First-principles data

According to DFT-r2SCAN, the point defect V<sub>Ga</sub><sup>0</sup> (site 3 of 3) in Ga<sub>3</sub>AlO<sub>6</sub> (No. 146) (40-atom supercell) has a total magnetic moment per cell of 3 μB and a maximum local spin moment of 0.586 μB. At the PET-MAD-S 1.6 (machine-learned potential) level, Y<sub>2</sub>Al<sub>3</sub>As<sub>2</sub> (No. 12) shows a polycrystalline shear modulus in the Voigt-Reuss-Hill approximation of 45.46 GPa and an E<sub>VRH</sub> of 113.8 GPa.